trigonal Li$_3$Nd$_2$LuSe$_2$S$_4$ in P$\bar{3}$m1, start: r²SCAN by GW (G0W0 from r²SCAN) (remark: 4f levels left out) → theoretical band gap 2.96 eV